- self-trapped-hole peroxide state (q = +2) in amorphous InGaZnO₄ quenched at 3 K/ps, on atoms within a few Å of an O site at the VBM, initial O–Zn bond lengths 1.89, 1.94, 1.99 and 2.10 Å: HSE06 (relaxed in HSE06) (remark: a learned potential made the glass; not checked against measurements, and a related check on crystals missed; one site in one model) E_CBM - E(2+/0) 1.48 eV, E(2+/0) - E_VBM 1.09 eV